DFT results

r2SCAN on HSE06 geometries predicts that the Zn-N pair (Zn_In–N_O) in c-In2O3 (charge +3, spin 1/2, on the In site with 6 O at a mean 2.19 Å, about C1 symmetry, nucleus: In with 6 O at 2.12 to 2.31 Å, 3.39 Å from the atom with the most spin) (remark: the isotropic part lacks core polarization) has a ¹¹⁵In isotropic hyperfine constant of 56.2 MHz and a ¹¹⁵In dipolar hyperfine coupling T (A∥ = A_iso + 2T) of 4.94 MHz.